vdW-DF2 run on H5NCl2 (Imm2, No. 44) finished: calculated direct band gap = 4.888 eV